Computed values

- AuMg3Zn2 [Amm2, #38]: r²SCAN density of states within about 0.4 eV of the Fermi energy 0.230 states/eV per atom
- PbGe4Si [P3m1, #156]: PBEsol mean atomic volume 25.0 Å3/atom
- Ag3InAl2Se6 [I-4, #82]: r²SCAN+D3(BJ) ΔHf -0.64 eV per atom
- SrMgZnSi2 [I-4m2, #119]: HSE12s mean atomic volume 20.9 Å3/atom
- CSi3 [Pmmn]: PET-OMAD-S (machine-learned potential) mean atomic volume 14.7 Å3/atom
- HfSSe [Pnma, #62]: GW (G0W0 from r²SCAN) calculated minimum direct band gap 1.640 eV
- InGa2N3 [I-4m2, #119], uniaxially strained by +3% along [001]: GFN1-xTB (tight binding) mean atomic volume 14.3 Å3/atom
- NaPbSeI [R3m, #160]: AM05 (remark: doubtful: it includes the strain energy of another functional's geometry) ΔHf -0.88 eV per atom
- Cs2YAgBr6 [Fm-3m, #225]: TPSS calculated minimum direct band gap 3.911 eV
- alpha-B [R-3m, #166], pressure: 5 GPa: PBEsol isotropic shear modulus μ (Hill approximation) 212.9 GPa, VRH-averaged elastic modulus E 491.6 GPa, elastic stiffness constant C11 508.5 GPa, elastic stiffness constant C12 125.2 GPa, elastic stiffness constant C13 57.14 GPa; vs lab value: B (phase not stated) at ambient pressure: shear modulus = 170 GPa (296 K, fiber); B (rhombohedral, R-3m) at ambient pressure: Young's modulus = 400 GPa
- ordered MoS1.5Te0.5 [Pm, #6]: optB88-vdW harmonic mean of the directional hole effective masses 1.025 m_e
- ZrGe3Si2N8 [R-3m]: r²SCAN (remark: without LO-TO splitting) maximum zone-center phonon frequency (no LO-TO splitting) 895 1/cm